compound	symmetry	system	method	computed band gap [eV]	experimental value
α-B	R-3m	at 10 GPa	HSE06 hybrid DFT	1.9	B (phase not stated) at ambient pressure: band gap 1.5 eV (0 K)